Simulation summary

Crystal & System & Theory & Remark & ¹⁷O quadrupolar coupling constant C_Q [MHz] \\
\hline
low-density a-InGaZnO4 (ρ = 5.24 g/cm³) & O atom (bonded to 1 In, 1 Ga and 1 Zn; 2.76 Å from the defect) at an O vacancy holding two H (charge 0; as two H on metals; the missing O was bonded to 2 Ga and 1 Zn; nearest metals Ga at 1.7 Å, Ga at 1.9 Å, Zn at 3.4 Å, In at 3.9 Å and Ga at 4.1 Å) & HSE06 on r2SCAN geometries & such values missed their lab check; a learned potential made the glass & 5.88 \\